DFT results

compound; case; method; In(central)–As(leaving) Wiberg index; IAO-derived charge of the indium center [e]; intrinsic atomic orbital (IAO) charge of the departing arsenic [e]
In(OH)2(H2O)-AsH2 (InAs cluster model) + H2O at TS1 of aqueous In-As bond cleavage; "1 further explicit water, in pure water, hydrolysis; at this point: 3 H transfers"; ωB97M-V/SMD//B3LYP-D4; 0.73; 1.41; 0.04